Calculated properties

[HSE06] SiO2 on the polar planes of SiC (4H polytype, model 3), Si atom (bonded to 4 C at 1.87 to 1.90 Å; 5.8 Å from the defect's centre; 6.4 Å into the 4H-SiC from the interface at the C face (000-1) of 4H-SiC) at interstitial H (charge +1; 4.5 Å into the 4H-SiC from the interface at the Si face (0001) of 4H-SiC) in a stack (remark: one small model of the interface): intrinsic-atomic-orbital (IAO) charge of Si (ground state) = 1.07 e
[PBEsol] α-cristobalite SiO2(101) with 4.9 single silanols per nm², band of the torsion of OH bonded to Si (one mode per cell) at the reacting site after the step O-H* + Hf(MeCp)2Me(OMe) → O-Hf(MeCp)Me(OMe)* + MeCpH, 1.6 nm² cell (remark: such values missed their lab check in r2SCAN+rVV10; the product may have lower forms): harmonic wavenumber = 867 cm-1
[rev-vdW-DF2] solid Cu4Ni2(dmae)4(acac)2(OH)2Cl4, molecular crystal, space group P21/c, 2 formula units per primitive cell (remark: this method missed its lab check on differences between like compounds; the crystal's electronic state is unsure; this functional's sublimation energies depend on the pseudopotentials): static sublimation energy (no vibrations) = 243.8 kJ/mol, sublimation enthalpy at 298 K (estimated as the static energy minus 2RT) = 238.9 kJ/mol, energy to separate the crystal into unrelaxed molecules = 265.6 kJ/mol, energy change of a free molecule on relaxing from its shape in the crystal = -21.8 kJ/mol
[r²SCAN] surface formed when 13.5 Br atoms per nm² are added to clean Si(100) with p(2×2) dimer buckling, recoil ejection of Si2Br5 from the surface, kick along the outward normal to the group Si2Br5 as a whole, which has 1 Si-Si bond to the surface and whose Si lies 3.48 Å below the highest atom, 1.18 nm² cell at 0 K (remark: this method missed its lab check on differences between elements' cohesive energies): frozen-atom removal energy (to take neutral Si2Br5 far away with every atom frozen) = 2.25 eV
[HSE06] monoclinic HfO2 in P21/c, C on O's site next to Mg on Hf's site, charge -1, spin 1/2, on the O site with 3 Hf at a mean 2.08 Å, about C1 symmetry, nucleus: O with 1 C at 1.39 Å, 1 Mg at 2.12 Å and 2 Hf at 2.22 to 2.72 Å, 1.39 Å from the atom with the most spin (remark: this charge is never the stable one): principal ¹⁷O hyperfine value (smallest in size) = 2.18 MHz, principal ¹⁷O hyperfine value (middle in size) = 5.08 MHz, principal ¹⁷O hyperfine value (largest in size) = -51.0 MHz, core-polarization part of the isotropic ¹⁷O hyperfine coupling = 14.6 MHz
[TASK on r2SCAN geometries] MgZnO2:In (space group Pmc2₁) with In substituting 6.25% of Zn, [In_Zn] = 1.3×10²¹ cm⁻³, ordered alloy, periodic array of neutral dopants, at the undoped r2SCAN lattice, no spin-orbit coupling (remark: not checked against measurements): Fermi level above the conduction band edge (undoped host with as many electrons in jellium) = 1.032 eV
[r2SCAN+rVV10] clean β-Ga2O3(010), top Ga atom (originally bonded to 3 O) carrying 2 dmae (the surface has 2 H on its O atoms; dmae = 2-dimethylaminoethoxide), 1.37 nm² cell (remark: the surface is metastable, as it has a lower form): Bader charge of the Ga atom = 1.97 e, total Bader charge of the ligands = -1.11 e, outward displacement of the Ga atom = 0.17 Å, length of the Ga atom's shortest bond to the surface = 1.79 Å, number of the Ga atom's remaining bonds to the surface = 2
[HSE06 on r2SCAN geometries] amorphous Ga-Zn-O with Ga:Zn = 5:1, Ga atom (bonded to 6 O at 1.87 to 2.19 Å), defect-free, quenched sample 8 (remark: such values missed their lab check; a learned potential made the glass): quadrupole coupling C_Q of ⁷¹Ga = -18.3 MHz
[HSE06-D3(BJ)//r2SCAN+rVV10] Ge(100)-2×1 with the dangling bond of every dimer atom saturated by one H, etch step (*Ge)2(*GeH)GeCl + H2O(g) → (*Ge)2GeCl(OH) + *GeH2 (H2O breaking the Ge-Ge dimer bond), 1.28 nm² cell (remark: its k-points omit Γ, so the gap may be too wide): calculated gap of the thin slab with its surface states (before the step) = 1.75 eV, highest occupied level of the slab (before the step, relative to vacuum) = -5.42 eV, lowest unoccupied level of the slab (before the step, relative to vacuum) = -3.67 eV, calculated gap of the thin slab with its surface states (at the transition state) = 1.74 eV, calculated gap of the thin slab with its surface states (with the products adsorbed) = 1.85 eV
[r²SCAN] amorphous In-Zn-O with In:Zn = 5:1, In atom (neighbours O at 2.04, 2.08, 2.08 and 2.18 Å; H at 2.43 Å; nearest metal In at 2.99 Å; 2.21 Å from the defect) at an O vacancy holding one H (charge 0; as H on metal; the missing O was bonded to 3 In; nearest metals In at 2.1 Å, In at 2.1 Å, In at 2.2 Å, In at 3.1 Å and Zn at 3.5 Å) (remark: not checked against measurements; a learned potential made the glass; the structure isn't a minimum in HSE06; it may ionize in a larger cell; this method's Ga and In couplings were 30 to 70% too small in two measured radicals; the isotropic part lacks core polarization; this form is never the stable one in HSE06): isotropic ¹¹⁵In hyperfine coupling = 695 MHz, principal ¹¹⁵In hyperfine value (smallest in size) = 658 MHz, principal ¹¹⁵In hyperfine value (middle in size) = 663 MHz, principal ¹¹⁵In hyperfine value (largest in size) = 764 MHz
[RPBE on rescaled rev-vdW-DF2 geometries] subsurface interstitial H under the Mo(111) surface, the most weakly bound atom of an adsorbed layer of 15.5 H atoms/nm² (8 per cell), with the others left on the surface, most stable site 2.15 to 4.3 Å deep (remark: the same calculation in rev-vdW-DF2 missed its lab check on pure metals): energy relative to H on the surface = 0.80 eV
[RPBE ΔSCF on r2SCAN+rVV10 geometries] O(2×2)/Ru(0001) surface with hcp-site O at 1/4 ML coverage, C atom (bonded to 3 H and N; C-N 1.46 Å) of intact adsorbed Hf(NEtMe)4, coverage 0.57 per nm² (remark: its lab check passed, but had no case like this; the hole is probably overscreened in this small cell; a charge-transfer final state, so the main line may lie higher): core-level C 1s binding energy (from the Fermi level, calibrated to one measured line) = 286.32 eV